Simulation summary

Within DFT-r2SCAN, Ba₆RhAu₂ in Pnnm, No. 58 is found to have a states at the Fermi level of 0.56 per eV per atom. Within DFT-r2SCAN, Ti₂Ir₂PdCuAl₂ in P-4m2, No. 115 (remark: metallic, and in good metals electrons carry most of the heat) is found to have a bulk over shear modulus of 4.39, a longitudinal sound speed of 5.07 km/s, a transverse sound speed of 2.12 km/s, a mean sound speed of 2.40 km/s, a Debye temperature of 294 K and a minimum lattice thermal conductivity of 0.88 W/(m K). Ca₃Pd₄Sb₂ in C2/m, No. 12 was studied in DFT-r2SCAN, where its interband ε2 (0.5 eV) equals 28, its interband ε2 (0.75 eV) equals 35, its interband ε2 (1 eV) equals 19, its interband ε2 (1.25 eV) equals 20, its interband ε2 (1.5 eV) equals 25 and its interband ε2 (2 eV) equals 14. Within DFT-r2SCAN, Co₃Ni₂Pt₃ in Immm, No. 71 is found to have a log moment slope with log volume of 0.32 and a hydrostatic bulk modulus of 215 GPa. C₄H₅N₃S in P-1, No. 2 was studied in r²SCAN+rVV10, where its gap slope with pressure equals -189 meV/GPa, its calculated gap slope with log volume equals 2.29 eV, its calculated least direct gap slope with log volume equals 0.61 eV and its hydrostatic bulk modulus equals 12.2 GPa. Within DFT-r2SCAN, Sr₂Rh₃PtAs₄ in P-4m2, No. 115 is found to have an electrons per atom (filled shells, Rh 4d) of 8.4, a band centre from the Fermi level (filled shells, Rh 4d) of -2.69 eV, an electrons per atom (filled shells, Pt 5d) of 9.0, a band centre from the Fermi level (filled shells, Pt 5d) of -3.70 eV, an electrons per atom (filled shells, As 4s) of 1.7 and a band centre from the Fermi level (filled shells, As 4s) of -11.80 eV. C14H18ClN3O4 in P-1 was studied in r²SCAN+rVV10, where its field gradient Vzz (Cl) equals 1.90 ×10²¹ V/m², its field gradient's asymmetry (Cl) equals 0.63, its quadrupole coupling size (Cl) equals 3.76 MHz and its highest NQR line (Cl) equals 2.00 MHz. NiWO(PO4)2 in Pnma was studied in r²SCAN+U, where its energy above hull equals 59 meV/atom and its density equals 4.32 g/cm³. ordered W₀.₂₅Mo₀.₇₅ in Cmcm, No. 63 was studied in DFT-r2SCAN, where its colour CIELAB (L*) equals 81, its colour CIELAB (a*) equals 1, its colour CIELAB (b*) equals -1 and its colour CIELAB (C*) equals 1. La₆PtSe₃S₂ in C2/m, No. 12 was studied in r²SCAN+rVV10, where its resistivity times mean free path along worst axis equals 64.8 ×10⁻¹⁶ Ω m². ordered ScTe₀.₅Se₀.₅ in P6₃/mmc, No. 194 was studied in DFT-r2SCAN, where its plasma frequency equals 2.31 eV, its rms Fermi velocity equals 3.50 ×10⁵ m/s, its resistivity times mean free path equals 37.0 ×10⁻¹⁶ Ω m², its lowest plasma frequency equals 1.59 eV, its highest plasma frequency equals 2.60 eV and its resistivity times mean free path along best axis equals 30.3 ×10⁻¹⁶ Ω m². TaPdSe₅ in Cmcm, No. 63 was studied in r²SCAN+rVV10, where its plasma frequency equals 3.35 eV, its rms Fermi velocity equals 6.91 ×10⁵ m/s, its resistivity times mean free path equals 31.7 ×10⁻¹⁶ Ω m², its lowest plasma frequency equals 0.56 eV, its highest plasma frequency equals 4.61 eV and its resistivity times mean free path along best axis equals 18.1 ×10⁻¹⁶ Ω m². YMn₂Al₂C in P4/mmm, No. 123 was studied in DFT-r2SCAN, where its unscreened plasma energy of free electrons equals 2.81 eV, its least unscreened plasma energy over polarisations equals 2.69 eV, its lowest plasmon equals 15.56 eV, its plasmonic quality −ε1/ε2 at 633 nm equals 0.10, its sunlight absorbed by an opaque piece equals 46 % and its daylight through a 10 nm film equals 29 %. Within DFT-r2SCAN, MnTi₄S₈ in C2/m, No. 12 is found to have a magnetisation of 0.044 T and a spin polarisation at Fermi level of -24 %. Within r²SCAN+rVV10, PbSnTe₂ in R3m, No. 160 is found to have an elastic constant (C11) of 55.6 GPa, an elastic constant (C12) of 23.2 GPa, an elastic constant (C13) of 17.7 GPa, an elastic constant (C33) of 38.9 GPa, an elastic constant (C44) of 14.9 GPa and an elastic constant (C14) of -5.6 GPa. MnO(PO4) in C2/c was studied in r²SCAN+U, where its elastic constant (C11) equals 271 GPa, its elastic constant (C12) equals 56.3 GPa, its elastic constant (C13) equals 112 GPa, its elastic constant (C22) equals 87.5 GPa, its elastic constant (C23) equals 28.7 GPa and its elastic constant (C33) equals 177 GPa.